Computed values

r2SCAN with semicore states gives an O atom (bonded to 1 In and 2 Zn at 1.86 to 2.12 Å) in amorphous InGaZnO4 of low density (4.75 g/cm³) (defect-free, quenched sample 1) (remark: such values missed their lab check; a learned potential made the glass) a quadrupole coupling C_Q of ¹⁷O of 5.88 MHz. PBE0-D3(BJ)/SMD//B3LYP-D4 gives aqueous-phase scission of the germanium–oxygen bond in GeF3-OGe(OH)3 (a molecular model for GeO2) by H3PO4 (3 extra explicit H2O, [etchant] = 1 M, associative pathway) (remark: this method missed its lab check; no saddle was found, so a constrained structure stands in for it; in ωB97M-V/SMD it lies below a neighboring minimum, so is no barrier from that side) a Gibbs energy of the first transition state relative to the separated reactants (Ge-O forms and H transfer, 25 °C) of 10.5 kJ/mol. RPBE predicts that pseudomorphic Ru/TiN(111) with 1.0 ML of O substituting for the next N layer (remark: the same calculation in r2SCAN+rVV10 missed its lab check on wetting; an idealized termination) has an energy per atom to add monolayer 1 from the unstrained bulk metal (negative if it wets) of 2.65 eV, an energy per atom to add monolayer 2 from the unstrained bulk metal of -0.27 eV, an energy per atom to add monolayer 3 from the unstrained bulk metal of 0.23 eV, a change in surface energy from the first monolayer, against the bulk metal of 5.50 J/m² and a binding energy per atom of the first monolayer against free atoms (positive if bound) of 3.33 eV. r2SCAN+rVV10 predicts that one H2O molecule in amorphous-phase Al2SiO5 (bottleneck of one cell, ring = 4 Al + 2 Si + 6 O, d(bottleneck center–nearest atom) = 1.58 Å in the unperturbed host, guest–host d_min = 1.35 Å for H···O) (remark: not checked against measurements; a learned potential made the glass; for the intact gas, which may also react with the glass; a lower path may be missing) has a barrier to permeation (highest point of the easiest path through the glass, relative to the free gas) of 1.47 eV, a barrier to diffusion (highest point of the easiest path through the glass, relative to the lowest site) of 2.72 eV and a zero-point correction to the barrier to permeation of 0.11 eV.